DFT (PBE) predicts that Cs2PbSe2 (space group C2/m) has a magnetic moment per atom of 0.0 μ_B/atom.
r2SCAN meta-GGA gives Na3HgF5 (space group Cmmm) an average volume per atom of 14 Å3/atom.